Calculated properties

With DFT (r2SCAN), we obtain for orthorhombic Al₂InSb₃(010) [Imm2] (6.7 Å thick) an E_vac − E_VBM of 4.99 eV.

With PBE0@PBE, we obtain for rhombohedral HgK₄P₂(11-20) [R-3m] (11.2 Å thick) an E_vac − E_VBM of 3.52 eV.

Calculations on tetragonal ZnCdMg₂O₄(100) [I-42m] (11.8 Å thick) with optB86b-vdW yield an E_vac − E_VBM of 6.24 eV.

With hybrid DFT (HSE06), we obtain for monoclinic Ag₃RbTe₂(110) [C2/m] (13.0 Å thick) an E_vac − E_VBM of 4.40 eV.

With DFT (PBEsol), we obtain for tetragonal MoZrO₄(110) [I4₁/amd] (8.8 Å thick) an E_vac − E_VBM of 3.76 eV.

With rev-vdW-DF2, we obtain for tetragonal CuBaAs(110) [I4₁md] (4.7 Å thick) an E_vac − E_VBM of 3.03 eV.

Calculations on hexagonal ScRbTe₂(11-20) [P6₃/mmc] (4.3 Å thick) with DFT (r2SCAN) yield an E_vac − E_VBM of 5.03 eV.

With DFT (PBEsol), we obtain for trigonal Pb₂MgSe₃(10-10) [P-3m1] (10.8 Å thick) an E_vac − E_VBM of 4.47 eV.

With sX-LDA, we obtain for a slab model of the (100) surface of BeCN₂ (approximately 9 Å thick, indexed in the unit cell of the ordered structure) an E_vac − E_VBM of 6.87 eV.

Calculations on a 2D slab of rhombohedral Pd₂PtTe₃Se₃ [R3] (1 ML) with HSE06+D3(BJ) (remark: doubtful: this k-mesh is coarse for a metal) yield an E_vac − E_VBM of 4.95 eV.

With HISS+SOC, we obtain for orthorhombic Bi₂Se₂Te(100) [Immm] (10.6 Å thick) an E_vac − E_VBM of 5.45 eV.

Calculations on monoclinic ZnRbI₃(001) [C2/m] (17.5 Å thick) with DFT (PBEsol) yield an E_vac − E_VBM of 5.75 eV.

Calculations on a 2D slab of trigonal ZnSnSSe [P3m1] (3L) with DFT-LDA (remark: doubtful) yield an E_vac − E_VBM of 5.02 eV.

Calculations on monoclinic YLaS₃(010) [P2₁/m] (11.9 Å thick) with DFT (PBEsol) yield an E_vac − E_VBM of 5.17 eV.

Calculations on monoclinic SnPb₄Se₅(110) [C2/m] (8.1 Å thick) with DFT-LDA yield an E_vac − E_VBM of 4.92 eV.

Calculations on the (11-20) surface of MgCN2 [R-3m] (8.2 Å film) with hybrid DFT (HSE06) yield an E_vac − E_VBM of 6.04 eV.

With DFT (PBEsol), we obtain for rhombohedral SnCd₄S₄Se(11-20) [R3m] (3.9 Å thick) an E_vac − E_VBM of 5.86 eV.

Calculations on the (001) surface of CsBH4 [F-43m] (7.2 Å film) with HISS yield an E_vac − E_VBM of 7.84 eV.

With DFT (PBEsol), we obtain for triclinic KHSeO₃(001) [P-1] (11.7 Å thick) an E_vac − E_VBM of 5.43 eV.

Calculations on rhombohedral InScS₂(11-20) [R-3m] (5.5 Å thick) with TASK yield an E_vac − E_VBM of 4.32 eV.

Calculations on monoclinic MoVO₅(010) [Cm] (7.4 Å thick) with hybrid DFT (HSE06) yield an E_vac − E_VBM of 5.55 eV.

With WC, we obtain for trigonal AlBNP(11-20) [P3m1] (6.3 Å thick) an E_vac − E_VBM of 5.32 eV.

With hybrid DFT (HSE06), we obtain for hexagonal ZnSrOTe(11-20) [P6₃mc] (10.4 Å thick) an E_vac − E_VBM of 5.15 eV.

With r2SCAN-L, we obtain for a 2D slab of monoclinic ZrSeTe [P2₁/m] (2L) an E_vac − E_VBM of 5.03 eV.